Calculated properties

Formula & Symmetry & Theory & Imaginary dielectric function ε2 (interband only) at 3 eV & Imaginary dielectric function ε2 (interband only) at 5 eV \\
\hline
Mg3Pd12Bi & P4/mmm & DFT (r2SCAN) & 11 & 5.1 \\